Computed values

With HSE06 hybrid DFT, we obtain for an Al_Ge-Sb_Ge pair in rutile GeO₂ (ground-state configuration in each charge state) (remark: not checked against measurements) a V_rel (q = 0) of 5.6 Å³, a dE_f/dε for biaxial strain in the (001) plane, tension positive, q = 0 of -90 meV/% and a slope of defect formation energy vs. axial tensile strain, uniaxial stress in the [100] direction, q = 0 of -25 meV/%.
Calculations on an Al_Si-Au_Si pair in Si (ground-state configuration in each charge state) with r2SCAN meta-GGA (remark: the spin is unsure) yield a V_rel (q = 0) of 7.4 Å³, a dE_f/dε for biaxial strain in the (001) plane, tension positive, q = 0 of -57 meV/%, a strain sensitivity of the defect formation energy under [110] uniaxial tensile stress, signed minimum over orientations (q = 0) of -62 meV/% and a rate of change of the formation energy with uniaxial-stress tensile strain along [110], q = 0, highest value over orientations of 9 meV/%.
Calculations on a Ga_Si-P_Si pair in 4H-CSi (ground-state configuration in each charge state) with r2SCAN meta-GGA (remark: not checked against measurements) yield a V_rel (q = 0) of 1.6 Å³, a dE_f/dε for biaxial strain in the (001) plane, tension positive, q = 0 of -41 meV/%, a strain sensitivity of the defect formation energy under [100] uniaxial tensile stress, signed minimum over orientations (q = 0) of -18 meV/% and a rate of change of the formation energy with uniaxial-stress tensile strain along [100], q = 0, highest value over orientations of -15 meV/%.